Calculated properties

YAu2 (space group P6/mmm, #191), pressure: 3 GPa by MACE-MPA-0 (machine-learned potential) => shear modulus (VRH average) 17.59 GPa, polycrystalline Young's modulus (Hill) 50.08 GPa, C11 177.8 GPa, C12 161.6 GPa, C13 71.04 GPa, C33 109.3 GPa
ZrSi2O6 (space group C2, #5) by PBEsol => lowest q = 0 optical phonon frequency ν_opt (minus sign if imaginary) 67.82 cm⁻¹, average high-frequency dielectric constant 2.732, long-wavelength refractive index n∞ averaged over polarisation directions 1.653